DFT results

B2 Eu1 Ir2 [Fddd], 151Eu Mössbauer spectrum
functional: r2SCAN meta-GGA
δIS (Eu, rel. to EuF₃): -7.6 mm/s
Eu quadrupole coupling constant: 15.40 mm/s
electric field gradient Vzz at Eu: 12.3 ×10²¹ V/m²
Eu quadrupolar asymmetry parameter ηQ: 0.10

LiCuMnCl4 [Imma]
functional: r2SCAN+U
E_form: -1.45 eV/atom

Au1 O1 Sc2 Y1 [P4/mmm]
functional: r2SCAN meta-GGA
reflectivity at 450 nm: 46 %
reflectivity at 550 nm: 52 %
reflectivity at 633 nm: 49 %
reflectivity at 650 nm: 48 %

As1 Pd2 [Amm2]
functional: r2SCAN meta-GGA
E_form: -0.31 eV/atom